{"formula": "AgSnY2", "sg": "P4/mmm", "xc": "GAM", "remark": "doubtful: it relaxed to a cell whose proportions differ from the given one's by over 8%", "density of states within about 0.2 eV of the Fermi level [states/eV per atom]": 0.873, "mean Fermi velocity [10⁵ m/s]": 3.009, "Drude plasma energy (mean over directions) [eV]": 3.346, "Drude plasma energy (in the basal plane) [eV]": 3.491, "Drude plasma energy (along c) [eV]": 3.036, "resistivity times mean free path, ρλ (mean over directions) [10⁻¹⁶ Ω m²]": 18.08}
{"formula": "Al2FeIr2PdTi2", "sg": "P-4m2", "case": "+1% isotropic strain within the (001) plane", "xc": "MN15-L", "density of states within about 0.2 eV of the Fermi level [states/eV per atom]": 0.532, "spin polarisation near the Fermi level [%]": -8.23, "largest spin moment on one atom [μB]": 2.409}
{"formula": "Hf2S2Se4Ti", "sg": "P3m1", "case": "-4.5% isotropic strain within the (0001) plane", "xc": "LDA", "density of states within about 0.2 eV of the Fermi level [states/eV per atom]": 0.208}
{"formula": "ScTa5", "sg": "Cmmm", "xc": "HSE06", "density of states within about 0.2 eV of the Fermi level [states/eV per atom]": 1.073}
{"formula": "orthorhombic SnTi3", "xc": "PBEsol", "density of states within about 0.2 eV of the Fermi level [states/eV per atom]": 0.952}
{"formula": "Au4Ge2Zn", "sg": "P4/mmm", "xc": "HSE03+SOC", "density of states within about 0.2 eV of the Fermi level [states/eV per atom]": 0.247}
{"formula": "GaNiY", "sg": "P-6m2", "xc": "LDA", "density of states within about 0.2 eV of the Fermi level [states/eV per atom]": 0.782, "mean Fermi velocity [10⁵ m/s]": 4.439}
{"formula": "NiAs-type scandium monotelluride", "case": "+1% isotropic strain within the (11-20) plane", "xc": "LDA", "density of states within about 0.2 eV of the Fermi level [states/eV per atom]": 0.800, "mean Fermi velocity [10⁵ m/s]": 3.153, "energy relative to the unstrained cell [meV/atom]": 2.113, "mean in-plane stress, positive in tension [GPa]": 1.334}
{"formula": "Al3IrNiPt", "sg": "P4mm", "xc": "vdW-DF3-opt2", "density of states within about 0.2 eV of the Fermi level [states/eV per atom]": 0.310}
{"formula": "Al2Ni", "sg": "Fm-3m", "xc": "OFR2", "density of states within about 0.2 eV of the Fermi level [states/eV per atom]": 0.433, "mean Fermi velocity [10⁵ m/s]": 8.872}
{"formula": "Co3Rh", "sg": "Pm-3m", "xc": "LDA (VWN)", "density of states within about 0.2 eV of the Fermi level [states/eV per atom]": 1.471, "mean Fermi velocity [10⁵ m/s]": 2.917, "spin polarisation near the Fermi level [%]": -40.05, "largest spin moment on one atom [μB]": 1.685}
{"formula": "CMo2Si2", "sg": "P6_3/mmc", "case": "cell parameters taken from Mo2Ga2C", "xc": "r2SCAN", "density of states within about 0.2 eV of the Fermi level [states/eV per atom]": 0.632}
{"formula": "VIr2Zn", "sg": "P4/mmm", "case": "-1% biaxial strain in the (001) plane", "xc": "HSE06", "density of states within about 0.2 eV of the Fermi level [states/eV per atom]": 0.504, "mean Fermi velocity [10⁵ m/s]": 6.271, "energy relative to the unstrained cell [meV/atom]": 2.840, "mean in-plane stress, positive in tension [GPa]": -2.959}
{"formula": "CoSm3Sn", "sg": "Pm-3m", "case": "cell parameters taken from La3CoSn", "xc": "r2SCAN", "remark": "doubtful", "density of states within about 0.2 eV of the Fermi level [states/eV per atom]": 1.806, "spin polarisation near the Fermi level [%]": 90.02, "largest spin moment on one atom [μB]": 5.523}
{"formula": "TaSb4", "sg": "C2/c", "xc": "HISS", "density of states within about 0.2 eV of the Fermi level [states/eV per atom]": 0.339}
{"formula": "ZrNi6Al", "sg": "P4/mmm", "case": "+1.5% biaxial strain in the (110) plane", "xc": "r2SCAN-L", "density of states within about 0.2 eV of the Fermi level [states/eV per atom]": 0.760}
{"formula": "AlGa3N3Sb", "sg": "Cm", "xc": "r2SCAN", "density of states within about 0.2 eV of the Fermi level [states/eV per atom]": 0.165}
{"formula": "alpha-Sn", "sg": "Fd-3m", "case": "+4.5% biaxial strain in the (001) plane", "xc": "PBEsol", "density of states within about 0.2 eV of the Fermi level [states/eV per atom]": 0.118, "energy relative to the unstrained cell [meV/atom]": 23.32, "mean in-plane stress, positive in tension [GPa]": 2.283}
{"formula": "Al6AuBa2Cu", "sg": "R-3m", "xc": "r2SCAN", "density of states within about 0.2 eV of the Fermi level [states/eV per atom]": 0.318}
{"formula": "BaCaZn", "sg": "P4/nmm", "xc": "HSEsol+SOC", "density of states within about 0.2 eV of the Fermi level [states/eV per atom]": 0.837}
{"formula": "Zr4CdGa", "sg": "I422", "case": "-2% uniaxial strain along [110]", "xc": "OFR2", "density of states within about 0.2 eV of the Fermi level [states/eV per atom]": 1.247}
{"formula": "Sr2PdSn3", "sg": "Cm", "xc": "PBEsol", "density of states within about 0.2 eV of the Fermi level [states/eV per atom]": 0.387, "shear modulus (Hill average) [GPa]": 27.46, "Young's modulus (Hill average) [GPa]": 70.21, "Drude plasma energy (mean over directions) [eV]": 2.666, "resistivity times mean free path, ρλ (mean over directions) [10⁻¹⁶ Ω m²]": 36.96, "Poisson's ratio (Hill average)": 0.278}
{"formula": "CrB-type CaSi", "sg": "Cmcm", "case": "-3% uniaxial strain along [100]", "xc": "LDA", "density of states within about 0.2 eV of the Fermi level [states/eV per atom]": 0.485, "mean Fermi velocity [10⁵ m/s]": 3.963, "energy relative to the unstrained cell [meV/atom]": 5.617, "uniaxial stress, positive in tension [GPa]": -2.683}
{"formula": "MoNi2", "sg": "Fd-3m", "case": "cell parameters taken from NbNi2", "xc": "PBEsol", "density of states within about 0.2 eV of the Fermi level [states/eV per atom]": 1.448, "spin polarisation near the Fermi level [%]": -0.33, "largest spin moment on one atom [μB]": 0.058}
{"formula": "Au3Ru", "sg": "Pm-3m", "xc": "r2SCAN", "remark": "doubtful", "density of states within about 0.2 eV of the Fermi level [states/eV per atom]": 1.319}
{"formula": "MoW2", "sg": "Cmme", "case": "cell parameters taken from TaW2", "xc": "LAK", "density of states within about 0.2 eV of the Fermi level [states/eV per atom]": 0.427}
{"formula": "alpha-Sr2VO4", "sg": "I4/mmm", "case": "+1% biaxial strain in the (001) plane", "xc": "r2SCAN", "density of states within about 0.2 eV of the Fermi level [states/eV per atom]": 0.329, "spin polarisation near the Fermi level [%]": 97.72, "largest spin moment on one atom [μB]": 0.866, "energy relative to the unstrained cell [meV/atom]": 2.419, "mean in-plane stress, positive in tension [GPa]": 2.692}
{"formula": "Co4InMnTl2", "sg": "Pmmm", "xc": "r2SCAN", "density of states within about 0.2 eV of the Fermi level [states/eV per atom]": 0.497, "spin polarisation near the Fermi level [%]": -35.09, "largest spin moment on one atom [μB]": 3.792}
{"formula": "CoTiZn", "sg": "Cmcm", "xc": "r2SCAN", "density of states within about 0.2 eV of the Fermi level [states/eV per atom]": 0.535}
{"formula": "AlCuGaRu", "sg": "F-43m", "case": "cell parameters taken from RuPdGaAl", "xc": "HSE03", "density of states within about 0.2 eV of the Fermi level [states/eV per atom]": 0.369, "mean Fermi velocity [10⁵ m/s]": 7.790}
{"formula": "Zr2CO", "sg": "R-3m", "case": "at 6 GPa", "xc": "HSE06", "density of states within about 0.2 eV of the Fermi level [states/eV per atom]": 0.231, "mean Fermi velocity [10⁵ m/s]": 7.776}
{"formula": "NbTi2", "sg": "Fd-3m", "xc": "LDA", "density of states within about 0.2 eV of the Fermi level [states/eV per atom]": 2.013, "largest spin moment on one atom [μB]": 0.000}